We ran HSE06+D3(BJ) on Zn₂Mg₂SiGeS₈ in C2/m, #12 (remark: doubtful: it includes the strain energy of another functional's geometry) and found that its mixing energy relative to MgZnGeS₄ and MgZnSiS₄ in the Imma structure is 0.586 meV/atom.